{"compound": "aqueous conversion of [Co(CH3S)(H2O)5]⁺ (octahedral, quartet, ligand bound by 1 thiol S) to [Co(CH3S)(H2O)3]⁺ (tetrahedral, quartet, ligand bound by 1 thiol S)", "system": "balanced by liquid water; ligand, in any protonation state: methanethiolate", "method": "LC-ωPBE-D3(BJ)/SMD//B3LYP-D4 with no outer waters", "remark": "not checked against measurements", "standard-state Gibbs free energy change (25 °C) [kJ mol⁻¹]": -1.7}
{"compound": "aqueous conversion of [Hf(NO2)(OH)3(H2O)2] (distorted octahedral, singlet, ligand bound by 1 O) to [Hf(NO2)(OH)3(H2O)] (octahedral, singlet, ligand bound by 2 O)", "system": "balanced by liquid water; ligand, in any protonation state: nitrite", "method": "PBE0-D3(BJ)/SMD//B3LYP-D4 with no outer waters", "remark": "not checked against measurements", "standard-state Gibbs free energy change (25 °C) [kJ mol⁻¹]": 5.9}
{"compound": "the aqueous conversion of [Ru(C6H5O7)(H2O)3] (octahedral, doublet, ligand bound by 1 alcohol O and 2 carboxyl O, protonated at carboxyl O) to [Ru(C6H5O7)(H2O)4] (octahedral, doublet, ligand bound by 1 alcohol O and 1 carboxyl O, protonated at carboxyl O)", "system": "balanced by liquid water; ligand, in any protonation state: citrate", "method": "ωB97M-V/SMD//B3LYP-D4 with no outer waters", "remark": "not checked against measurements", "standard-state Gibbs free energy change (25 °C) [kJ mol⁻¹]": 40.4}
{"compound": "aqueous conversion of [Hf(SO3)(OH)2(H2O)3] (pentagonal bipyramidal, singlet, ligand bound by 2 O) to [Hf(HSO3)(OH)3(H2O)2] (octahedral, singlet, ligand bound by 1 O, protonated at O)", "system": "balanced by liquid water; ligand, in any protonation state: sulfite", "method": "LC-ωPBE-D3(BJ)/SMD//B3LYP-D4 with no outer waters", "remark": "not checked against measurements", "standard-state Gibbs free energy change (25 °C) [kJ mol⁻¹]": -3.4}